compound; case; method; remark; result
C on Hf's site near the interface of monoclinic HfO2(001) on amorphous SiO2; 0.4 Å into the monoclinic HfO2 from interface 2, at a site bonded to 7 O; r²SCAN; "one site in one model; includes a wider rearrangement of the stack; its depth differs with its charge; the same calculation in HSE06 missed its lab check"; effective correlation energy U_eff at charge state -1 -1.93 eV
silicon vacancy (V_Si) in the vicinity of the Si(111)-SiO2 interface; 4.7 Å into the Si from interface 2, at a site bonded to 4 Si; r²SCAN; "one site in one model; a nearby site is lower; a lower state of another sort isn't counted; includes a wider rearrangement of the stack; its rebonding leaves an atom further out short of a bond; not converged with the cell's size; the same calculation in HSE06 missed its lab check"; effective correlation energy U_eff at charge state +1 0.32 eV
P_In defect near the interface between Al2O3 and In-terminated InP(001); 8.6 Å into the InP from interface 2, the lower cation-terminated (001) face of InP against Al2O3, at a site bonded to 4 P; HSE06; "one site in one model; this method missed its lab check"; effective correlation energy U_eff at charge state 0 0.67 eV
N_O in amorphous In-Ga oxide (In:Ga = 1:5); mean over sites; r²SCAN; "a learned potential made the glass; not checked against measurements, and a related check on crystals missed; a single hole may be bound too weakly"; U_eff 0.38 eV
vacant N site near the interface of SiO2 on both polar faces of Al0.25Ga0.75N; 5.8 Å into the Al0.25Ga0.75N from interface 2, the N face, (000-1), of Al0.25Ga0.75N against SiO2, at a site bonded to 2 Al + 2 Ga; HISS; "one site in one model; includes a wider rearrangement of the stack; not converged with the cell's size; an unsure charge correction; the same calculation in HSE06 missed its lab check"; effective correlation energy U_eff at charge state +2 -0.15 eV
O_i near the SiO2/4H-SiC(11-20) interface; 1.7 Å into the 4H-SiC from interface 2, bonded to 3 Si at charge +2, bonded to 1 C + 1 Si at charge -2; TASK; "one site in one model; includes a wider rearrangement of the stack; the defect moves or rebonds away from this site; not converged with the cell's size; the same calculation in HSE06 missed its lab check"; effective correlation energy U_eff at charge state +1 -0.96 eV
interstitial oxygen near the interface between amorphous ZrO2 and the underlying amorphous Al2O3; 1.5 Å into the amorphous Al2O3 from interface 1, bonded to 1 Al + 3 Zr at charge +2, bonded to 3 Al + 1 Zr at charge -2; HISS; "one site in one model; the defect moves or rebonds away from this site; not converged with the cell's size; its depth differs with its charge; the same calculation in HSE06 missed its lab check"; effective correlation energy U_eff at charge state 0 2.00 eV
Si_i near the SiO2/Si3N4 interface; 1.8 Å into the amorphous SiO2 from interface 1, bonded to 1 N + 2 O + 1 Si at charge +2, bonded to 2 O + 2 Si at charge 0; HSE06; "one site in one model; includes a wider rearrangement of the stack; the defect moves or rebonds away from this site; not converged with the cell's size; this method missed its lab check"; effective correlation energy U_eff at charge state +1 -0.62 eV
Al vacancy near the interface of Al0.25Ga0.75N strained in-plane to the GaN(0001) lattice; 6.1 Å into the Al0.25Ga0.75N from interface 2, the N face, (000-1), of GaN against Al0.25Ga0.75N, at a site bonded to 4 N; HSE06; "one site in one model; not converged with the cell's size; this method missed its lab check"; effective correlation energy U_eff at charge state -2 0.31 eV
interstitial oxygen near the interface between amorphous HfO2 and the underlying amorphous InGa3Zn2O8; 0.7 Å into the amorphous HfO2 from interface 1, bonded to 1 O at charge +2, bonded to 2 Hf + 2 Zn at charge -2; TASK; "one site in one model; includes a wider rearrangement of the stack; not converged with the cell's size; the same calculation in HSE06 missed its lab check"; effective correlation energy U_eff at charge state -1 -0.58 eV
an N vacancy near the interface of Al2O3 on Al0.25Ga0.75N(0001); 6.1 Å into the Al0.25Ga0.75N from interface 2, the N face, (000-1), of Al0.25Ga0.75N against Al2O3, at a site bonded to 4 Ga; TASK; "one site in one model; not converged with the cell's size; the same calculation in HSE06 missed its lab check"; effective correlation energy U_eff at charge state +2 -0.07 eV
N_O in amorphous Ga-Zn oxide (Ga:Zn = 1:1); at an O site originally bonded to Ga at 1.85 Å, Ga at 1.89 Å, Zn at 2.12 Å, Zn at 2.25 Å; HSE06; "a learned potential made the glass; not checked against measurements, and a related check on crystals missed; a single hole may be bound too weakly; one site in one model"; U_eff 0.52 eV